DFT results

formula, space group, theory, remark, mixing energy relative to PdAl and RuAl in the Pm-3m structure [meV atom⁻¹]
RuPdAl2, "P4/mmm, tetragonal", LAK, doubtful: it includes the strain energy of another functional's geometry, -95.83